Simulation summary

Y$_2$C electride
functional: r2SCAN+rVV10, from the optical spectrum
plasma frequency of the conduction electrons: 2.50 eV

Mg2 Pd1 Sb1 (space group Fm$\bar{3}$m)
functional: r²SCAN
spectral width of the hyperbolic region: 0.00 eV
C* (CIE L*C*h): 3
L* colour parameter: 85
a*: 1
CIELAB yellow-blue coordinate b*: 3
minimum ħω_p over polarizations: 6.87 eV